[binary-encounter-Bethe (BEB) theory on Hartree-Fock orbitals with an ωB97M-V threshold] gaseous GaMe(OMe)2, name: dimethoxo(methyl)gallium (remark: not checked against measurements): Maxwell-averaged electron ionisation rate coefficient ⟨σv⟩ at Te = 2 eV = 2.1e-16 m³/s, Maxwell-averaged electron ionisation rate coefficient ⟨σv⟩ at Te = 3 eV = 2e-15 m³/s, Maxwell-averaged electron ionisation rate coefficient ⟨σv⟩ at Te = 5 eV = 1.5e-14 m³/s, Maxwell-averaged electron ionisation rate coefficient ⟨σv⟩ at Te = 10 eV = 8.5e-14 m³/s
[DD-PBE0 on HSE06 geometries] β-Si3N4 (P63/m), vacancy of N, charge 0, spin 1/2, on the N site with 3 Si at a mean 1.73 Å, about Cs symmetry, nucleus: Si with 3 N at 1.76 to 1.80 Å, 3.02 Å from the atom with the most spin (remark: the isotropic part lacks core polarization): Si-29 contact hyperfine constant = -161 MHz, anisotropic ²⁹Si hyperfine constant b (A∥ = a + 2b) = -11.5 MHz